{"formula": "gallium monoarsenide", "case": "As_Ga–Sn_Ga center, charge 0, spin 1/2, about Cs symmetry, nucleus: As with 4 Ga at 2.44 to 2.45 Å, 5.57 Å from the atom with the most spin, mean of 2 alike", "xc": "DD-PBE0 on HSE06 geometries", "quadrupole coupling constant e²qQ/h of ⁷⁵As [MHz]": -12.5, "site spin magnetisation (Voronoi-cell integration) [electrons]": 0.014}